Calculated properties

We ran DFT (r2SCAN) on ZrO2 (Pca2₁) doped with Ce at 25% of the cation sublattice (cell and ions relaxed to zero stress, single Zr24Ce8O64 SQS cell, single-domain state, 1 along the long axis, 3 along P measured from the fluorite phase) (remark: not checked against measurements; the polar phase is strongly distorted) and found that its piezoelectric constant d31 is -0.1 pm/V, its piezoelectric constant d32 is -2.3 pm/V, its piezoelectric constant d15 is -0.7 pm/V and its piezoelectric constant d24 is 12.2 pm/V.
When a vacancy on the gallium sublattice next to a germanium substitutional on gallium (VGa–GeGa) in β-gallium oxide (charge -1, spin 1/2, on the Ga site with 4 O at a mean 1.84 Å and the Ga site with 4 O at a mean 1.84 Å, about Cs symmetry, nucleus: O with 3 Ga at 1.84 to 1.96 Å, 2.47 Å from the atom with the most spin) is calculated with DD-PBE0 on HSE06 geometries (remark: this charge is never the stable one), the isotropic ¹⁷O hyperfine coupling a is -10.9 MHz, the axial ¹⁷O hyperfine coupling b (A∥ = a + 2b) is -8.25 MHz, the quadrupole coupling eQVzz/h of ¹⁷O is 5.78 MHz and the net spin on the atom (in its Voronoi cell) is 0.044 electrons.